DFT (LDA) predicts that anatase-phase TiO2 with 1 La substituted for Ti and 1 Li inserted interstitially in a cell of 16 formula units (lowest arrangement found, stress-free, space group P1, the ideal anatase cell's axes a ≤ b) (remark: not checked against measurements; includes local shifts around the defects) has an average Ti polar off-centering along a of 0.012 Å, a polar displacement parallel to b averaged over titanium sites of 0.011 Å and an average c-axis polar displacement of titanium atoms of 0.002 Å.

DFT (LDA) gives perovskite CaTiO3 with 2 Na for Ca and 2 Ta for Ti in 8 formula units (one quasi-random cell, stress-free, space group P1, pseudocubic axes a ≤ b ≤ c) (remark: not checked against measurements; the perovskite cell's tilts and polarity may come from its cation order; includes local shifts around the defects) an average Ti polar off-centering along a of 0.006 Å, a polar displacement parallel to b averaged over titanium sites of 0.014 Å and an average c-axis polar displacement of titanium atoms of 0.087 Å.

DFT (LDA) predicts that perovskite CaTiO3 with 4 La for Ca and 4 Sc for Ti in 8 formula units (one quasi-random cell, stress-free, space group P1, pseudocubic axes a ≤ b ≤ c) (remark: not checked against measurements; the perovskite cell's tilts and polarity may come from its cation order; includes local shifts around the defects) has an average Ti polar off-centering along a of 0.015 Å, a polar displacement parallel to b averaged over titanium sites of 0.008 Å and an average c-axis polar displacement of titanium atoms of 0.036 Å.

r²SCAN+rVV10 predicts that perovskite-type SrTiO3 in which barium replaces 4 of the strontium atoms in 8 formula units (one quasi-random cell, (110) film at -2% biaxial strain, space group Ama2, pseudocubic axes a ≤ b) (remark: not checked against measurements; for one orientation of the dopants; omits the quantum motion that keeps real SrTiO3 non-polar; includes local shifts around the defects) has an average Ti polar off-centering along a of 0.082 Å, a polar displacement parallel to b averaged over titanium sites of 0.082 Å and an average c-axis polar displacement of titanium atoms of 0.000 Å.

DFT-PBEsol gives Zn-doped rutile TiO2 with 1 Zn replacing Ti and 2 interstitial H per 16 formula units (lowest arrangement found, stress-free, space group P1, the ideal rutile cell's axes a ≤ b) (remark: not checked against measurements; the rutile cell can't hold a distortion that may lower it; functionals disagree on whether it's polar; undoped rutile TiO2 comes out much too soft; includes local shifts around the defects) an average Ti polar off-centering along a of 0.000 Å, a polar displacement parallel to b averaged over titanium sites of 0.001 Å and an average c-axis polar displacement of titanium atoms of 0.009 Å.

DFT (LDA) gives (Zn, Sb) co-doped anatase TiO2 (2 Zn_Ti + 4 Sb_Ti in 12 f.u.) (lowest arrangement found, stress-free, space group Cc, the ideal anatase cell's axes a ≤ b) (remark: not checked against measurements; includes local shifts around the defects) an average Ti polar off-centering along a of 0.000 Å, a polar displacement parallel to b averaged over titanium sites of 0.002 Å, an average c-axis polar displacement of titanium atoms of 0.016 Å and a polarization estimated from nominal ionic charges of 2.1 μC/cm2.

r²SCAN+rVV10 predicts that a rutile cell of 16 TiO2 formula units in which 2 Ga and 1 Mo occupy Ti sites (lowest arrangement found, stress-free, space group Cm, the ideal rutile cell's axes a ≤ b) (remark: not checked against measurements; functionals disagree on whether it's polar; undoped rutile TiO2 comes out much too soft; includes local shifts around the defects) has an average Ti polar off-centering along a of 0.008 Å, a polar displacement parallel to b averaged over titanium sites of 0.008 Å and an average c-axis polar displacement of titanium atoms of 0.015 Å.

DFT-PBEsol gives perovskite CaTiO3 with 2 substitutional Na_Ca and 1 V_O in 8 formula units (lowest arrangement found, stress-free, space group P1, pseudocubic axes a ≤ b ≤ c) (remark: not checked against measurements; the perovskite cell's tilts and polarity may come from its cation order; includes local shifts around the defects) an average Ti polar off-centering along a of 0.036 Å, a polar displacement parallel to b averaged over titanium sites of 0.091 Å and an average c-axis polar displacement of titanium atoms of 0.012 Å.

r²SCAN+rVV10 gives (Ba, Hf) co-substituted perovskite SrTiO3 (2 Ba on Sr sites and 2 Hf on Ti sites per 8 formula units) (one quasi-random cell, stress-free, space group Cc, pseudocubic axes a ≤ b ≤ c) (remark: not checked against measurements; omits the quantum motion that keeps real SrTiO3 non-polar; includes local shifts around the defects) an average Ti polar off-centering along a of 0.060 Å, a polar displacement parallel to b averaged over titanium sites of 0.060 Å and an average c-axis polar displacement of titanium atoms of 0.130 Å.

DFT (LDA) predicts that (Na, F) co-substituted perovskite BaTiO3 (1 Na on Ba sites and 1 F on O sites per 8 formula units) (lowest arrangement found, stress-free, space group Cm, pseudocubic axes a ≤ b ≤ c) (remark: not checked against measurements; functionals give different space groups; includes local shifts around the defects) has an average Ti polar off-centering along a of 0.055 Å, a polar displacement parallel to b averaged over titanium sites of 0.055 Å and an average c-axis polar displacement of titanium atoms of 0.095 Å.

r²SCAN+rVV10 predicts that a rutile cell of 16 TiO2 formula units in which 1 Sr and 2 Ta occupy Ti sites (lowest arrangement found, stress-free, space group P1, the ideal rutile cell's axes a ≤ b) (remark: not checked against measurements; the rutile cell can't hold a distortion that may lower it; undoped rutile TiO2 comes out much too soft; includes local shifts around the defects) has an average Ti polar off-centering along a of 0.048 Å, a polar displacement parallel to b averaged over titanium sites of 0.023 Å and an average c-axis polar displacement of titanium atoms of 0.051 Å.

DFT-PBEsol predicts that Ca-deficient perovskite CaTiO3 with 1 Ca-site vacancy and 2 Ca-site Bi per 8 f.u. (lowest arrangement found, stress-free, space group Pm, pseudocubic axes a ≤ b ≤ c) (remark: not checked against measurements; the perovskite cell's tilts and polarity may come from its cation order; includes local shifts around the defects) has an average Ti polar off-centering along a of 0.000 Å, a polar displacement parallel to b averaged over titanium sites of 0.020 Å and an average c-axis polar displacement of titanium atoms of 0.093 Å.

DFT (LDA) predicts that (Bi, Ta) co-doped anatase TiO2 (1 Bi_Ti + 1 Ta_Ti in 16 f.u.) (lowest arrangement found, stress-free, space group P1, the ideal anatase cell's axes a ≤ b) (remark: not checked against measurements; includes local shifts around the defects) has an average Ti polar off-centering along a of 0.003 Å, a polar displacement parallel to b averaged over titanium sites of 0.004 Å and an average c-axis polar displacement of titanium atoms of 0.029 Å.

r²SCAN+rVV10 predicts that (In, Sb) co-doped anatase TiO2 (1 In_Ti + 1 Sb_Ti in 16 f.u.) (lowest arrangement found, stress-free, space group P1, the ideal anatase cell's axes a ≤ b) (remark: not checked against measurements; functionals disagree on whether it's polar; includes local shifts around the defects) has an average Ti polar off-centering along a of 0.005 Å, a polar displacement parallel to b averaged over titanium sites of 0.003 Å and an average c-axis polar displacement of titanium atoms of 0.002 Å.

DFT-PBEsol gives a rutile cell of 16 TiO2 formula units in which 1 Zn and 2 Ta occupy Ti sites (lowest arrangement found, stress-free, space group Cm, the ideal rutile cell's axes a ≤ b) (remark: not checked against measurements; the rutile cell can't hold a distortion that may lower it; functionals disagree on how polar it is; undoped rutile TiO2 comes out much too soft; includes local shifts around the defects) an average Ti polar off-centering along a of 0.010 Å, a polar displacement parallel to b averaged over titanium sites of 0.010 Å and an average c-axis polar displacement of titanium atoms of 0.040 Å.

r²SCAN+rVV10 gives C-substituted anatase TiO2 (1 C on Ti sites per 16 formula units) (stress-free, space group P1, the ideal anatase cell's axes a ≤ b) (remark: not checked against measurements; includes local shifts around the defects) an average Ti polar off-centering along a of 0.009 Å, a polar displacement parallel to b averaged over titanium sites of 0.011 Å and an average c-axis polar displacement of titanium atoms of 0.012 Å.